Calculated properties

compound & system & theory & remark & result \\
\hline
near-interfacial regular Si-O bond in model 2 of the amorphous SiO$_{2}$/InGaZnO$_{4}$ stack, both layers being amorphous & 0.8 Å into the amorphous SiO2 from interface 2, total charge 0, reaction: Si-O + H2O → Si-OH + H-O & DFT (r2SCAN) & one path at one site in one model; an end point may not be fully relaxed; not checked against measurements & initial-state energy, E$_{IS}$, with the lone neutral site and H$_{2}$O in the gas phase as the energy zero -0.28 eV \\
normal Zr-O bond near the interface of a-ZrO$_{2}$ on a-SiO$_{2}$ & 2.1 Å into the amorphous ZrO2 from interface 1, total charge 0, reaction: Zr-O + H2O → Zr-OH + H-O & RPBE & one path at one site in one model; the bonds that change differ from those named; an end point may not be fully relaxed; may include a change elsewhere in the stack; not checked against measurements & initial-state energy, E$_{IS}$, with the lone neutral site and H$_{2}$O in the gas phase as the energy zero 0.26 eV \\
near-interface V_O, amorphous SiO$_{2}$ on 1L MoS$_{2}$ & 2.5 Å into the amorphous SiO2 from interface 1, total charge 0, reaction: Si-Si + H2O → Si-OH + H-Si & RPBE & one path at one site in one model; the reactants have a lower arrangement; not checked against measurements & initial-state energy, E$_{IS}$, with the lone neutral site and H$_{2}$O in the gas phase as the energy zero 0.01 eV \\
O-site vacancy near the SiO$_{2}$ (nitrided)/SiC (4H, polar faces) interface & 0.4 Å into the amorphous SiO2 from interface 1, the Si face, (0001), of 4H-SiC against nitrided SiO2, total charge 0, reaction: Si-Si + H2O → Si-OH + H-Si & hybrid DFT (HSE06) & one path at one site in one model; may include a change elsewhere in the stack; not checked against measurements & initial-state energy, E$_{IS}$, with the lone neutral site and H$_{2}$O in the gas phase as the energy zero -0.04 eV; energy at the top of the minimum-energy path relative to the unreacted neutral site and isolated H$_{2}$O 0.97 eV; final-state energy relative to the isolated neutral site and gas-phase H$_{2}$O -0.87 eV \\
a regular Ga-O bond near the interface of amorphous Al2O3 on amorphous In3GaZn2O8 & 0.4 Å into the amorphous Al2O3 from interface 1, total charge 0, reaction: Ga-O + H2O → Ga-OH + H-O & DFT (r2SCAN) & one path at one site in one model; may include a change elsewhere in the stack; not checked against measurements & initial-state energy, E$_{IS}$, with the lone neutral site and H$_{2}$O in the gas phase as the energy zero -0.24 eV; energy at the top of the minimum-energy path relative to the unreacted neutral site and isolated H$_{2}$O 0.68 eV \\
normal In-O bond near the interface of a-HfO$_{2}$ on a-InGaZn$_{4}$O$_{7}$ & 0.7 Å into the amorphous InGaZn4O7 from interface 2, total charge 0, reaction: among the atoms of In-O + H2O, a step that breaks Zn-O, O-Hf, Hf-O, Hf-O and O-H and forms In-O, Zn-O, Hf-O and O-H & r2SCAN+rVV10 & one path at one site in one model; not checked against measurements & initial-state energy, E$_{IS}$, with the lone neutral site and H$_{2}$O in the gas phase as the energy zero -0.69 eV; final-state energy relative to the isolated neutral site and gas-phase H$_{2}$O -0.68 eV \\
a regular In-O bond near the interface of amorphous Al2O3 on amorphous InGaZnO4 & 3.3 Å into the amorphous InGaZnO4 from interface 2, total charge 0, reaction: In-O + H2O → In-OH + H-O & hybrid DFT (HSE06) & one path at one site in one model; may include a change elsewhere in the stack; not checked against measurements & initial-state energy, E$_{IS}$, with the lone neutral site and H$_{2}$O in the gas phase as the energy zero -0.04 eV; energy at the top of the minimum-energy path relative to the unreacted neutral site and isolated H$_{2}$O 0.46 eV \\
an O vacancy near the interface of SiO2 on Si(001) & 0.0 Å into the Si from interface 1, total charge 0, reaction: Si-Si + H2O → Si-OH + H-Si & DFT (r2SCAN) & one path at one site in one model; may include a change elsewhere in the stack; an end point may not be fully relaxed; not checked against measurements & initial-state energy, E$_{IS}$, with the lone neutral site and H$_{2}$O in the gas phase as the energy zero -0.09 eV; energy at the top of the minimum-energy path relative to the unreacted neutral site and isolated H$_{2}$O 2.05 eV; final-state energy relative to the isolated neutral site and gas-phase H$_{2}$O -0.26 eV \\
a regular Ge-Ge bond near the interface of GeO2 on Ge(001) & 1.1 Å into the Ge from interface 1, total charge 0, reaction: Ge-Ge + H2O → Ge-OH + H-Ge & r2SCAN+rVV10 & one path at one site in one model; an end point may not be fully relaxed; not checked against measurements & initial-state energy, E$_{IS}$, with the lone neutral site and H$_{2}$O in the gas phase as the energy zero -0.38 eV; energy at the top of the minimum-energy path relative to the unreacted neutral site and isolated H$_{2}$O 2.11 eV; final-state energy relative to the isolated neutral site and gas-phase H$_{2}$O 1.14 eV \\
regular Si-O bond near the interface of Al2O3 on Si(001) & 0.0 Å into the Si from interface 1, the upper (001) face of Si against Al2O3, total charge 0, reaction: Si-O + H2O → Si-OH + H-O & hybrid DFT (HSE06) & one path at one site in one model; the bonds that change differ from those named; not checked against measurements & initial-state energy, E$_{IS}$, with the lone neutral site and H$_{2}$O in the gas phase as the energy zero -0.03 eV; energy at the top of the minimum-energy path relative to the unreacted neutral site and isolated H$_{2}$O 2.12 eV; final-state energy relative to the isolated neutral site and gas-phase H$_{2}$O 1.18 eV \\
normal Al-O bond near the interface of a-Al$_{2}$O$_{3}$ on a-SiO$_{2}$ & 0.6 Å into the amorphous Al2O3 from interface 1, total charge 0, reaction: Al-O + H2O → Al-OH + H-O & HISS & one path at one site in one model; the bonds that change differ from those named; an end point may not be fully relaxed; not checked against measurements & initial-state energy, E$_{IS}$, with the lone neutral site and H$_{2}$O in the gas phase as the energy zero -1.12 eV \\
normal Zn-O bond near the interface of a-Al$_{2}$O$_{3}$ on a-InGaZn$_{4}$O$_{7}$ & 0.1 Å into the amorphous InGaZn4O7 from interface 2, total charge 0, reaction: Zn-O + H2O → Zn-OH + H-O & hybrid DFT (HSE06) & one path at one site in one model; the bonds that change differ from those named; an end point may not be fully relaxed; not checked against measurements & initial-state energy, E$_{IS}$, with the lone neutral site and H$_{2}$O in the gas phase as the energy zero 0.45 eV \\
V_O near the SiO$_{2}$/GaN interface on the polar faces of GaN & 6.1 Å into the amorphous SiO2 from interface 1, the Ga face, (0001), of GaN against SiO2, total charge 0, reaction: Si-Si + H2O → Si-OH + H-Si & RPBE & one path at one site in one model; may include a change elsewhere in the stack; not checked against measurements & initial-state energy, E$_{IS}$, with the lone neutral site and H$_{2}$O in the gas phase as the energy zero 0.49 eV; energy at the top of the minimum-energy path relative to the unreacted neutral site and isolated H$_{2}$O 1.50 eV; final-state energy relative to the isolated neutral site and gas-phase H$_{2}$O -1.99 eV \\
O vacancy near the interface of SiO$_{2}$ on a Si$_{0.75}$Ge$_{0.25}$(001) layer strained to the Si lattice & 0.1 Å into the amorphous SiO2 from interface 1, total charge 0, reaction: Si-Si + H2O → Si-OH + H-Si & r2SCAN+rVV10 & one path at one site in one model; not checked against measurements & initial-state energy, E$_{IS}$, with the lone neutral site and H$_{2}$O in the gas phase as the energy zero -0.10 eV; energy at the top of the minimum-energy path relative to the unreacted neutral site and isolated H$_{2}$O 1.45 eV; final-state energy relative to the isolated neutral site and gas-phase H$_{2}$O -1.20 eV \\
a regular Hf-O bond near the interface of monoclinic HfO2(001) on amorphous SiO2 & 0.3 Å into the monoclinic HfO2 from interface 1, total charge 0, reaction: Hf-O + H2O → Hf-OH + H-O & HISS & one path at one site in one model; not checked against measurements & initial-state energy, E$_{IS}$, with the lone neutral site and H$_{2}$O in the gas phase as the energy zero -0.76 eV; energy at the top of the minimum-energy path relative to the unreacted neutral site and isolated H$_{2}$O 0.86 eV; final-state energy relative to the isolated neutral site and gas-phase H$_{2}$O -0.18 eV \\
normal Ga-O bond near the interface of a-HfO$_{2}$ on a-InGa$_{3}$Zn$_{2}$O$_{8}$ & 2.2 Å into the amorphous InGa3Zn2O8 from interface 1, total charge 0, reaction: Ga-O + H2O → Ga-OH + H-O & hybrid DFT (HSE06) & one path at one site in one model; an end point may not be fully relaxed; may include a change elsewhere in the stack; not checked against measurements & initial-state energy, E$_{IS}$, with the lone neutral site and H$_{2}$O in the gas phase as the energy zero 0.03 eV; energy at the top of the minimum-energy path relative to the unreacted neutral site and isolated H$_{2}$O 0.58 eV; final-state energy relative to the isolated neutral site and gas-phase H$_{2}$O 0.07 eV \\
a regular Si-O bond near the interface of HfO2/SiO2 on Si0.75Ge0.25(001) strained to Si & 0.5 Å into the amorphous SiO2 from interface 1, the upper (001) face of Si0.75Ge0.25 against SiO2, total charge 0, reaction: Si-O + H2O → Si-OH + H-O & r2SCAN+rVV10 & one path at one site in one model; not checked against measurements & initial-state energy, E$_{IS}$, with the lone neutral site and H$_{2}$O in the gas phase as the energy zero -1.84 eV; energy at the top of the minimum-energy path relative to the unreacted neutral site and isolated H$_{2}$O 0.85 eV \\